{"formula": "LiN3O4·2H2O", "sg": "C2/c", "xc": "r²SCAN+rVV10", "shear modulus G [GPa]": 12, "E-modulus [GPa]": 31}
{"formula": "KCr2Te4", "sg": "R-3m", "xc": "r²SCAN+rVV10, harmonic", "lowest zone-center optical phonon frequency from r2SCAN (imaginary modes shown as negative) [1/cm]": 27, "largest vibrational wavenumber at the Brillouin-zone centre (r2SCAN, LO shift omitted) [1/cm]": 225, "lowest r2SCAN vibrational frequency among modes that double the unit cell (negative for an imaginary mode) [1/cm]": 13, "r2SCAN most negative phonon frequency (0 if no imaginary modes) [1/cm]": 0, "maximum phonon wavenumber at the r2SCAN level [1/cm]": 228, "average phonon frequency (r2SCAN) [1/cm]": 129}